{"compound": "HfSn4S10", "space_group": "C2/m", "system": "sheet, 2 layers", "method": "r2SCAN+rVV10", "remark": "doubtful: the k-mesh, or the interpolation on it, may be too coarse", "ionization potential (IP) [eV]": 6.98}
{"compound": "ordered ZnSe0.5S0.5", "space_group": "No. 31", "system": "(100) surface, 5.8 Å slab", "method": "PBEsol", "surface formation energy [J/m^2]": 0.44}